DFT results

At the r2SCAN meta-GGA level, Ti on the Hf site in ferroelectric orthorhombic hafnium dioxide (spin state with total moment 0 μB for defect charge 0 and 1 μB for defect charge -1) (remark: such barriers missed their lab check, and real ones can be far lower) shows a classical capture barrier from the configuration-coordinate curves (electron capture at charge 0) of 0.15 eV, a Marcus capture barrier (electron capture at charge 0) of 0.13 eV, a classical capture barrier from the configuration-coordinate curves (hole capture at charge -1) of 1.82 eV and a Marcus capture barrier (hole capture at charge -1) of 1.45 eV.